RPBE run on N in fcc Rh (at the Σ5 (001) twist GB), with 1.38 solute atoms per square nanometre (remark: the same calculation in r2SCAN missed its lab check) finished: strongest-binding-site segregation energy, relative to the most stable site in bulk Rh (negative if bound) = -0.71 eV